First-principles data

Crystal & System & Theory & Remark & Result \\
\hline
α-In2Se3-type Al2Se2Te QL, atomic order Se-Al-Se-Al-Te (bottom first) & polar form = fourfold metal below, reversed form = fourfold metal above, evaluated at the polar form's lattice & PBEsol with spin-orbit coupling & not checked against measurements & vacuum-aligned VBM at Γ (upper-side vacuum) -4.712 eV; CB minimum w.r.t. the vacuum above the top surface (k at 0.96 of Γ→M) -2.986 eV \\
a bilayer of SnSSe (S-Sn-Se from the bottom) on SnSe2 in AbC AbC stacking & sites lettered from the bottom, anions in capitals, strained to a common lattice & DFT-LDA & not checked against measurements & VBM energy with the top-side vacuum level set to zero -5.895 eV; E_CBM w.r.t. the vacuum above the top surface -5.377 eV \\
α-In2Se3-like monolayer Ga2O3 & initialized polar with the tetrahedrally coordinated metal underneath the octahedrally coordinated one, then relaxed & PBEsol with spin-orbit coupling & not checked against measurements & valence-band maximum (VBM) at K vs. vacuum above the slab -8.568 eV; E_CBM(Γ) − E_vac (top side) -7.113 eV \\
parallel bilayer of GaSe-type AlS on GaS in AbbA BccB stacking & stacking listed bottom to top, anions in uppercase, layers strained to a common in-plane lattice constant & rev-vdW-DF2 & not checked against measurements & VBM energy with the top-side vacuum level set to zero -6.167 eV; E_CBM w.r.t. the vacuum above the top surface -4.333 eV \\